Simulation summary

Task: estimate the r2SCAN+rVV10 result for the reaction O-AlMe(OiPr)* + NH2 → O-AlMe(OCMe2)* + NH3 (hydrogen abstraction by a radical; following O-H* + AlMe2(OiPr) → O-AlMe(OiPr)* + CH4; the grafted Al is bonded to one O and one OH of the surface) on α-cristobalite SiO2(101) surface with 4.9 single silanol groups/nm² (slab area 1.63 nm² per cell) (remark: not checked against measurements; no other adsorption site was searched).
Answer: reactant E_ad (negative for exothermic adsorption) -0.82 eV